Simulation summary

formula & space group & functional & energy of mixing from Al2PAs and Ga2PAs in the Pmc21 structure [meV/atom] \\
\hline
monoclinic AlGa$_{3}$P$_{2}$As$_{2}$ & Pm & MACE-MPA-0 (machine-learned potential) & -1.224 \\